Simulation summary

DFT-r2SCAN gives Ge3P4 (space group P-43m) a ΔH_f of 0.02 eV atom⁻¹.
r2SCANh predicts that Ag2Ta4O11 (space group R-3c) has a ΔH_f of -2.62 eV atom⁻¹.
DFT-r2SCAN predicts that SnSi3O8 (space group P3221) has a ΔH_f of -2.62 eV atom⁻¹.
r2SCAN+rVV10 gives Rh3P2 (space group P-4m2) a ΔH_f of -0.76 eV atom⁻¹.
DFT-r2SCAN gives AgMnInTe3 (space group Cm) a ΔH_f of -0.44 eV atom⁻¹.
DFT-r2SCAN predicts that Au2InGe (space group Pmmn) has a ΔH_f of -0.10 eV atom⁻¹.
DFT-r2SCAN predicts that Zr3Cu2Tl2 (space group I4/mmm) has a ΔH_f of -0.01 eV atom⁻¹.
DFT-r2SCAN predicts that Sc4GeTe3 (space group C2/m) has a ΔH_f of -1.28 eV atom⁻¹.
r2SCANh predicts that LaO(O2) (space group Cmcm) has a ΔH_f of -2.28 eV atom⁻¹.
optB86b-vdW predicts that CaSbS2F (space group P4/nmm) has a ΔH_f of -1.84 eV atom⁻¹.
DFT-r2SCAN gives Rh4Zn3Sb (space group I4/mmm) a ΔH_f of -0.51 eV atom⁻¹.
optB86b-vdW predicts that Hf3Te2 (space group I4/mmm) has a ΔH_f of -0.61 eV atom⁻¹.
OFR2 predicts that V3Mn2Ru (space group P4/mmm) has a ΔH_f of -0.32 eV atom⁻¹.
DFT-r2SCAN predicts that LaMg2Bi2 (space group P-3m1) has a ΔH_f of -0.65 eV atom⁻¹.
DFT-PBEsol predicts that CuGe2As3 (space group Cc) has a ΔH_f of -0.01 eV atom⁻¹.
r2SCAN+rVV10 predicts that cesium hexachlororhenate (space group Fm-3m) has a ΔH_f of -1.72 eV atom⁻¹.